DFT results

Ba2H3NO6 [P-62m] was studied in GW (G0W0@PBE), where its theoretical energy gap equals 5.78 eV.
Within PBEsol, a two-dimensional (2D) nanosheet of MnBi2Te4 is found to have a theoretical energy gap of 0.54 eV.